Compound & Symmetry & Theory & Formation enthalpy [eV/atom] & experiment \\
\hline
ZnAl$_{2}$SeS$_{3}$ & P1, No. 1 & DFT (r2SCAN) & -1.14 & - \\
Cs$_{2}$Ni$_{3}$CoF$_{12}$ & C2/m, No. 12 & r²SCAN+U & -2.43 & - \\
Sc$_{3}$Zr$_{3}$MnBi$_{2}$ & P-62m, No. 189 & DFT (r2SCAN) & -0.41 & - \\
Tl3Cr2VSe6 & C2/m & DFT (r2SCAN) & -0.73 & - \\
BiRhGeO$_{6}$ & P-31c, No. 163 & DFT (r2SCAN) & -1.24 & - \\
Hf$_{2}$BBi & R-3m, No. 166 & DFT (r2SCAN) & -0.52 & - \\
CaCoZn & Cm, No. 8 & DFT (r2SCAN) & -0.05 & - \\
AuMo$_{6}$Te$_{6}$ & C2, No. 5 & r²SCAN+rVV10 & -0.21 & - \\
Bi$_{2}$CuF$_{11}$ & P-1, No. 2 & DFT (r2SCAN) & -1.99 & - \\
bismuth(III) telluride & Fmm2, No. 42 & r²SCAN+rVV10 & -0.25 & Bi2Te3 (R-3m): formation enthalpy = -77.4 kJ/mol (298 K) \\
SrCu$_{12}$ & I4/mmm, No. 139 & DFT (r2SCAN) & 0.01 & - \\
MgTiPd$_{2}$Cu$_{2}$Al$_{2}$ & P-4m2, No. 115 & DFT (r2SCAN) & -0.53 & - \\
Zr$_{3}$InN & C2/m, No. 12 & DFT (r2SCAN) & -0.99 & - \\
ZrNiAs & P6$_{3}$/mmc, No. 194 & DFT (r2SCAN) & -0.98 & - \\
RbAmO$_{3}$ & Pm-3m, No. 221 & DFT (r2SCAN) & -2.40 & - \\
C$_{12}$H$_{14}$B$_{2}$F$_{8}$N$_{2}$ & P2$_{1}$/c, No. 14 & r²SCAN+rVV10 & -0.90 & - \\
K$_{3}$CeU$_{3}$Te$_{8}$ & R-3m, No. 166 & r²SCAN+rVV10 & -1.29 & - \\
Sr$_{2}$SiSe$_{4}$ & Ama2, No. 40 & r²SCAN+rVV10 & -1.61 & - \\
Hf$_{4}$C$_{2}$AsTe & P-6m2, No. 187 & DFT (r2SCAN) & -1.02 & - \\
KAcZn$_{2}$H$_{8}$ & P-3, No. 147 & DFT (r2SCAN) & -0.29 & - \\
AgN3O4 & Pbca, #61 & DFT (r2SCAN) & 0.03 & - \\
CaNiGa$_{3}$ & I4mm, No. 107 & DFT (r2SCAN) & -0.48 & - \\
Sc$_{6}$AsS$_{3}$ & P2$_{1}$/m, No. 11 & DFT (r2SCAN) & -1.57 & - \\
Mg$_{2}$PtGa$_{3}$ & P6$_{3}$/mmc, No. 194 & DFT (r2SCAN) & -0.47 & - \\
Ba$_{3}$Au$_{4}$Ge$_{4}$ & Immm, No. 71 & DFT (r2SCAN) & -0.64 & - \\
C$_{10}$H$_{12}$CuN$_{6}$S$_{2}$ & P2$_{1}$/c, No. 14 & r²SCAN+rVV10 & -0.01 & - \\
LiCuTe & P4/nmm, No. 129 & DFT (r2SCAN) & -0.60 & - \\
Sc$_{2}$TiCo$_{2}$ & C2/c, No. 15 & DFT (r2SCAN) & -0.18 & - \\
monoclinic CDP & P2$_{1}$/m, No. 11 & DFT (r2SCAN) & -1.96 & formation enthalpy = -374 kcal/mol (298 K) \\
LiCdRuF$_{6}$ & P-31c, No. 163 & DFT (r2SCAN) & -2.36 & - \\
AgSb2F11 & I4/mcm & DFT (r2SCAN) & -2.28 & - \\
TlPdPaS3 & Cmcm, #63 & r²SCAN+rVV10 & -1.27 & - \\